First-principles data

Task: estimate the r2SCAN result for Ba2BiO6Tl [#14].
Answer: energy of formation -1.86 eV per atom

Task: estimate the r2SCAN result for In2Ni3Sb [#156].
Answer: energy of formation -0.19 eV per atom